Simulation summary

the gas-phase reaction Al(CH3CH(CH3)O)I2 → Al(CH3CH(CH3)O)I + I was studied in rev-vdW-DF2//PBE0-D3(BJ) (remark: not checked against measurements), where its molar enthalpy of reaction at 298 K equals 312.2 kJ/mol.
Within CCSD(T)//ωB97X-D3(BJ), the gas-phase insertion reaction of SiCl2 with MoO2F2 giving MoO2(SiCl2F)F (remark: the same calculation in ωB97M-V missed its lab check on transition metals' reaction enthalpies; a species has a lower, rearranged form) is found to have an enthalpy change from reactants to products at 298 K of -168.2 kJ/mol.
the gas-phase reaction SiCl3(CH2CH2CH3) + Si(NH2)(OSiH3)3 → Si(OSiH3)3(NHSiCl2(CH2CH2CH3)) + HCl (second reactant: a molecular model of an amino group on oxide; surface modeled: silicon oxynitride) was studied in PBE0-D3(BJ)//ωB97X-D3(BJ) (remark: not checked against measurements), where its enthalpy change from reactants to products at 298 K equals 5.1 kJ/mol.
the gas-phase oxidative addition PtCl2(CO)2 + N2H4 → Pt(NH2)2Cl2(CO)2 was studied in PBE0-D3(BJ)//ωB97X-D3(BJ) (remark: the same calculation in ωB97M-V missed its lab check on transition metals' reaction enthalpies), where its enthalpy change from reactants to products at 298 K equals 80.4 kJ/mol.
Within r2SCAN-D4//PBE0-D3(BJ), the gas-phase reaction SiCl(CH3)3 → Si(CH2)(CH3)2 + HCl (remark: not checked against measurements) is found to have a molar enthalpy of reaction at 298 K of 327.4 kJ/mol.
Within ωB97M-V//ωB97X-D3(BJ), the ligand redistribution MoCl4(g) + BH3(g) → MoHCl3(g) + BH2Cl(g) (remark: not checked against measurements) is found to have an enthalpy change from reactants to products at 298 K of -0.7 kJ/mol, a Gibbs free energy change for the reaction at 100 °C and 1 bar of -11.1 kJ/mol, a Gibbs free energy change for the reaction at 200 °C and 1 bar of -14.2 kJ/mol, a Gibbs free energy change for the reaction at 300 °C and 1 bar of -17.4 kJ/mol and a Gibbs free energy change for the reaction at 400 °C and 1 bar of -20.7 kJ/mol.
the gas-phase reaction Ru(Me-amd)2(CO)2 → Ru(Me-amd)2(CO) + CO (Me-amd: N,N'-dimethylacetamidinate) was studied in r2SCAN+rVV10//PBE0-D3(BJ) (remark: the same calculation in ωB97M-V missed its lab check), where its molar enthalpy of reaction at 298 K equals 207.6 kJ/mol.
the gas-phase reaction MoF6 → MoF5 + F was studied in r2SCAN+rVV10//PBE0-D3(BJ), where its molar enthalpy of reaction at 298 K equals 413.4 kJ/mol.
the gas-phase reaction CF3CHO → CF3CO + H was studied in ωB97M(2)//PBE0-D3(BJ) (remark: not checked against measurements), where its molar enthalpy of reaction at 298 K equals 384.6 kJ/mol.
the gas-phase reaction Sn(OiPr)4 + H2O → Sn(OH)(OiPr)3 + iPrOH was studied in r2SCAN-D4//PBE0-D3(BJ) (remark: not checked against measurements), where its reaction enthalpy change, ΔH_rxn (298 K) equals 6.2 kJ/mol.
the gas-phase reaction SiF2I2 → SiF2I + I was studied in ωB97M-V//PBE0-D3(BJ), where its molar enthalpy of reaction at 298 K equals 301.6 kJ/mol.
Within PBE0-D3(BJ)//ωB97X-D3(BJ), the gas-phase ligand exchange IrF6 + TiCl4 → IrClF5 + TiCl3F (remark: not checked against measurements; strong spin-orbit coupling is left out) is found to have an enthalpy change from reactants to products at 298 K of -59.5 kJ/mol.